With SevenNet-0 (machine-learned potential), we obtain for FeNiB (space group Ima2, No. 46) an atomic volume of 9 Å³/atom.
With DFT (PBEsol), we obtain for HfMoSi (001) (space group Pnma, No. 62) (12.2 Å film) a WF of 4.4 eV.
With DFT (PBE), we obtain for an In atom occupying a Zn lattice site (In_{Zn}) in MgZnF₄ (space group Cmmm, No. 65) (1 in 4) (remark: doubtful: the moment doesn't fit the electron count, so bands are partly filled on this k-mesh) a net magnetic moment of the simulation cell (spin only) of 0.531 μB and a maximum local spin moment of 0.237 μB.
With rev-vdW-DF2, we obtain for a P atom occupying a Te lattice site (P_{Te}) in WMoSe₃Te (space group P3m1, No. 156) (1 in 4) a lattice parameter a of 3.345 Å, a lattice constant c of 13.18 Å, an average bond length at the dopant site (3 nearest neighbors) of 2.426 Å and a relative variation of the volume per atom of -1.799 %.